Computed values

| crystal | system | functional | remark | result |
|---|---|---|---|---|
| gaseous RuCl2(OH)⁺ | triplet, cation of: dichloro(hydroxo)ruthenium | ωB97X-D3(BJ) | - | Ru–Cl distance (center to ligand) 2.101 Å; Ru–O interatomic distance 1.762 Å; θ_Cl-Ru-Cl 113 deg; θ(Cl–Ru–O) 120 deg |
| gaseous RuCl4 | name: ruthenium tetrachloride | ωB97X-D3(BJ) | a ground state's spin is unsure | Ru–Cl distance (center to ligand) 2.163 Å; θ_min(Cl–Ru–Cl) 109 deg; maximum Cl–Ru–Cl valence angle 110 deg |
| the gas-phase protolysis RuCp2 + HCl → RuCpCl + CpH | - | ωB97X-D3(BJ) | - | interatomic distance R(Ru-Cl) of the newly created bond in the first product 2.25 Å; Mayer bond order between the newly bonded Ru and Cl atoms in the first product 0.89; first product's Hirshfeld charge on ruthenium 0.32 e; length of the newly formed H–C bond in the second product 1.11 Å; Mayer bond order (MBO) of the newly formed H–C bond in the second product 0.92 |
| the gas-phase ligand exchange RuCl2(CO)3 + BH3 → RuHCl(CO)3 + BH2Cl | - | ωB97X-D3(BJ) | - | r(Ru–Cl) of the reacting bond in the first reactant 2.31 Å; MBO(Ru–Cl) for the reacting bond in the first reactant 0.95; first reactant's Hirshfeld charge on ruthenium 0.39 e; length of the reacting B–H bond in the second reactant 1.20 Å; Mayer bond order in reactant 2 of the B–H bond involved in the reaction 0.98; charge on the boron centre in the second reactant by Hirshfeld partitioning 0.18 e |
| gaseous RuClBr3⁺ | doublet, cation of: tribromochlororuthenium | ωB97X-D3(BJ) | - | Ru–Cl interatomic distance 2.116 Å; Ru–Br distance (center to ligand) 2.249 Å; θ_Br-Ru-Br 108 deg; narrowest Br–Ru–Cl angle 108 deg; largest bromine–ruthenium–chlorine bond angle 113 deg |
| gaseous RuCl2Br2⁻ | quartet, anion of: dibromodichlororuthenium | ωB97X-D3(BJ) | - | Ru–Cl distance (center to ligand) 2.278 Å; Ru–Br distance (center to ligand) 2.421 Å; θ_Br-Ru-Br 90 deg; narrowest Br–Ru–Cl angle 90 deg; largest bromine–ruthenium–chlorine bond angle 176 deg; θ_Cl-Ru-Cl 90 deg |
| gaseous RuCl2Br⁺ | triplet, cation of: bromodichlororuthenium | ωB97X-D3(BJ) | a ground state's spin is unsure | Ru–Cl distance (center to ligand) 2.091 Å; Ru–Br interatomic distance 2.219 Å; θ(Br–Ru–Cl) 119 deg; θ_Cl-Ru-Cl 123 deg |
| gaseous RuCl3Br⁻ | quartet, anion of: bromotrichlororuthenium | ωB97X-D3(BJ) | - | Ru–Cl distance (center to ligand) 2.275 Å; Ru–Br interatomic distance 2.425 Å; narrowest Br–Ru–Cl angle 90 deg; largest bromine–ruthenium–chlorine bond angle 176 deg; θ_min(Cl–Ru–Cl) 90 deg; maximum Cl–Ru–Cl valence angle 177 deg |
| post-reactive complex in the gas-phase abstraction reaction of RuCl2(CO)3 with SiH3 to give RuCl(CO)3 and SiH3Cl | S = 1/2 | ωB97X-D3(BJ) | - | Ru-Cl bond length (bond that breaks during the reaction) 2.68 Å; Ru-Cl Mayer bond order (bond broken by the reaction) 0.32; Si–Cl separation for the bond created by the reaction 2.10 Å; Mayer bond order for the silicon–chlorine bond established in the course of the reaction 0.96 |
| ligand-transfer intermediate in the gas-phase reaction RuCl2(CO)3 + BH3 → RuHCl(CO)3 + BH2Cl | S = 0, new bonds formed and old bonds not yet broken | ωB97X-D3(BJ) | - | Ru-Cl bond length (bond that breaks during the reaction) 2.40 Å; Ru-Cl Mayer bond order (bond broken by the reaction) 0.52; B-H bond length (bond that breaks during the reaction) 1.37 Å; B-H Mayer bond order (bond broken by the reaction) 0.49; Ru–H separation for the bond created by the reaction 1.72 Å; Mayer bond order for the ruthenium–hydrogen bond established in the course of the reaction 0.43 |